Simulation summary

Formula  Symmetry  Theory  Result  observed
CdBaSbH  P4/nmm, No. 129  r2SCAN+rVV10  lowest frequency by r2SCAN with dispersion forces among the optical phonons at the zone's centre and the waves that double the cell 31 cm⁻¹  -
CuCoSi4  R-3m, No. 166  anisotropic Eliashberg theory in PBEsol  superconducting temperature by anisotropic Eliashberg theory 0.5 K  -
CoV3  Pm-3n, No. 223  r2SCAN  density 7.15 g/cm³; cohesive energy 4.85 eV/atom; states at Fermi level 0.50 per eV per atom  -
pyrite CuS2  -  r2SCAN  density 4.38 g/cm³; energy above competing phases 5 meV/atom; cohesive energy 3.45 eV/atom; states at Fermi level 0.48 per eV per atom  density = 4.24 g/cm³ (pyrite type)